Calculated properties

rhombohedral CuScO2; r2SCANh; ΔE_f: -2.64 eV per atom
CaYbSi in F-43m; r2SCAN+rVV10; ΔE_f: -0.53 eV per atom
Cs2PtTe8Se8 in P-4b2; r2SCAN+rVV10; ΔE_f: -0.29 eV per atom
RhIr4 in I4/m; r2SCAN meta-GGA; ΔE_f: -0.02 eV per atom
LaBS3 in Pna2_1; r2SCAN meta-GGA; ΔE_f: -1.56 eV per atom
KBaSnNb3O9 in P3m1; r2SCAN meta-GGA; ΔE_f: -2.67 eV per atom
Ta2WMo3 in Amm2; r2SCAN meta-GGA; ΔE_f: -0.17 eV per atom
mazorite (Ba3(PO4)2); r2SCAN meta-GGA; ΔE_f: -3.15 eV per atom [measured: formation enthalpy = -998 kcal/mol (298 K)]